First-principles data

formula & space group & functional & size of the spin moment per iron atom with spin-orbit interaction included [μ_B] \\
\hline
Sc2FeSn6 & Cmmm & DFT (r2SCAN) & 2.48 \\